Calculated properties

formula	symmetry	system	functional	remark	result	experimental value
Mg6Ga5Al	Immm, orthorhombic	neutral V_Ga defect (site 3 of 3), supercell of 36 atoms	r²SCAN	-	near-Fermi-level density of states (DOS, window half-width ≈ 0.4 eV) 0.339 states/eV per atom	-
TaNb2WS8	R3m	Cl substituting for S (site 5 of 8), 1 in 24	r²SCAN	doubtful: it includes the strain energy of another functional's geometry	ΔE_sub -0.6 eV	-
TiTa4Mo	P-1, triclinic	-	r²SCAN	-	volume per atom 17 Å³ per atom	-
Zn2GaNO2	Cmc21	-	HSE06	-	volume per atom 12 Å³ per atom	-
SrYGa4 (100) surface	I-4m2, tetragonal	thickness t = 4.2 Å	r²SCAN	-	surface energy per unit area 1.0 J m⁻²	-
Ca4PdO6	R-3c, rhombohedral	S_O defect, sublattice concentration 1/24	r²SCAN	-	theoretical widest band gap in the vicinity of the Fermi level 2.021 eV; theoretical energy of the lowest unoccupied state relative to the highest occupied state 2.021 eV	-
matlockite-type BaFI	P4/nmm	(100) surface, 9.2 Å film	BLYP	-	ionisation energy 5.0 eV	-
magnesium tetraboride (MgB4)	Pnma, orthorhombic	F_B defect (4-fold site), sublattice concentration 1/32	HSE06	-	theoretical widest band gap in the vicinity of the Fermi level 0.710 eV; theoretical energy of the lowest unoccupied state relative to the highest occupied state 0.710 eV	-
SnGeSi4C4	Cm, monoclinic	-	r²SCAN	-	ΔEf 0.1 eV/atom	-
yttrium scandium aluminum garnet (Y3Sc2Al3O12)	Ia-3d, cubic	neutral Y_Sc defect, supercell of 80 atoms	HSE06	-	average outward displacement of the defect's nearest neighbors 0.109 Å; maximum host-atom displacement 0.114 Å	-
RhPt2Sn4	R-3m	(10-11) surface, 10.9 Å film	GGA-PBEsol	-	surface energy per unit area 1.0 J m⁻²	-
Cd3SeTe2	Cc	Sb substituting for Se, 1 in 6	HSE06	-	theoretical widest band gap in the vicinity of the Fermi level 1.069 eV; theoretical energy of the lowest unoccupied state relative to the highest occupied state 0.000 eV	-
CsCl-type RhZn	-	-	HSE06	-	theoretical electronic band gap 0.0 eV	-
MgZr2N3	Pnma	Cd substituting for Mg, 1 in 8	r2SCAN-L	doubtful: it includes the strain energy of another functional's geometry	ΔE_sub 3.3 eV	-
KRbMnF5	Pmmm, orthorhombic	-	HSE06	-	net magnetic moment μ 0.5 Bohr magnetons per atom	-
Sr2LaRh	R3m, rhombohedral	-	PET-OMAD-S (machine-learned potential)	-	lowest optical phonon frequency at Γ (imaginary shown as negative) 28.09 1/cm	-
RbScGeBr6 (11-20) surface	P312, trigonal	thickness t = 7.0 Å	HSE06	-	E_vac − E_CBM 3.1 eV	-
TiV2Cr	P4/mmm, tetragonal	neutral H_i defect, vs. pure elements, 32 atoms/cell	HSE06	doubtful: it includes the strain energy of another functional's geometry	formation enthalpy -0.9 eV	-
SrTiNiAs2 (100) surface	I-4m2, tetragonal	thickness t = 5.9 Å	r²SCAN	-	near-Fermi-level density of states (DOS, window half-width ≈ 0.2 eV) 0.320 states/eV per atom; largest single-site spin moment (m_max) 0.603 Bohr magnetons	-
CsMgInAs2 (010) surface	C2/m, monoclinic	thickness t = 4.4 Å	AM05	-	surface energy per unit area 0.4 J m⁻²	-
Hf3S2SeTe3	R3, rhombohedral	two-dimensional crystal, 1-layer	r²SCAN	-	E_vac − E_CBM 4.7 eV	-
RbAg3Te2	P-3m1, trigonal	-	HSE06	-	theoretical widest band gap in the vicinity of the Fermi level 2.390 eV; theoretical energy of the lowest unoccupied state relative to the highest occupied state 2.390 eV	-
strontium metatantalate (SrTa2O6)	P-31m, trigonal	(11-20) surface plane, thickness t = 10.6 Å	HSE06	-	theoretical lowest direct band-gap energy E_dir 5.897 eV	bulk SrTa2O6 (orthorhombic, Pnma): band gap 4.4 eV
TaMoCN	P3m1, trigonal	-	r²SCAN	-	near-Fermi-level density of states (DOS, window half-width ≈ 0.4 eV) 0.297 states/eV per atom	-